## trigonal Al2Ni6O9 (space group P-31m, trigonal), ion: Cu, by: interstitial, directions: 1
HSE06 (on a learned potential's structures, which DFT didn't relax again where its forces were small, with any size correction from that potential's own relaxations, and in HSE06's lattice) results
HSE06-calculated migration energy E_m of Cu_i along the easiest route: 4.28 eV

## tetragonal O5SiSr3 (space group P4/ncc, tetragonal)
DFT-r2SCAN results
theoretical E_g (direct): 4.67 eV

## trigonal AlGeP (space group P3m1, trigonal)
DFT-r2SCAN results
ion-clamped dielectric constant (r²SCAN): 9.79

## rhombohedral IrLi3Mg2 (space group R-3m, rhombohedral)
DFT-r2SCAN results
theoretical band gap: 0.00 eV